PBEsol run on trigonal Pt₂PdNi₃ intermetallic in P3m1, (112̄0) surface, 5.3 Å film finished: avg. NN distance rNN = 2.441 Å, film thickness measured between the outermost atomic centers = 4.027 Å, closest atom–atom distance = 2.334 Å
r2SCAN run on monoclinic zirconium sulfide ZrS₃ in P2₁/m, S-site Fe (site 1 of 3), 2.78% Fe finished: net spin magnetization integrated over the cell = 2 μ_B, largest on-site spin moment = 2.583 μ_B
r²SCAN+D3(BJ) run on monoclinic vanadium nickel telluride VNi₂Te₃ in P2₁/m, 2D sheet, 2 layers finished: electronic density of states near the Fermi level (within about 0.2 eV) = 0.562 states/eV per atom
r2SCAN run on HfCo6Ge4Si2 in P312 (remark: doubtful: the cells may differ in a second way, such as a distortion that only some of them made, so their differences needn't come from the stated change) finished: electronic density of states near the Fermi level (within about 0.4 eV) = 0.534 states/eV per atom
PBEsol run on Ru3WNi2Cu2Al8 in Fmmm finished: electronic density of states near the Fermi level (within about 0.4 eV) = 0.519 states/eV per atom, VRH shear modulus G = 63.35 GPa, aggregate Young's modulus Y (VRH) = 169.7 GPa, maximum zone-centre vibrational frequency of the computational cell = 374.0 cm-1, ν (Hill average) = 0.339, polycrystalline longitudinal elastic wave velocity vl = 5.887 km s⁻¹
HSE06 run on monoclinic lanthanum gallium aluminum silicide La₂GaAl₂Si₃ in Pm (remark: doubtful) finished: enthalpy of mixing ΔH_mix from the Amm2 end members La₂GaAl₅ and La₂GaSi₅ = -24.43 meV atom⁻¹
PBEsol run on tetragonal RaPo₃ in P4/mbm, (1 0 0) surface, 4.1 Å film finished: conduction band minimum below the vacuum level = 3.78 eV
rev-vdW-DF2 run on rhombohedral barium platinum gold phosphide Ba₆PtAu₂P in R3, neutral Au-on-P antisite defect, 40-atom cell finished: electronic density of states near the Fermi level (within about 0.4 eV) = 0.687 states/eV per atom